At the r2SCAN+rVV10 level, Pm-3n tungsten(100) on an I4/mmm strontium peroxide (001) substrate (remark: this method failed a lab check: work of separation) shows an ideal work of separation of 6.41 J m-2.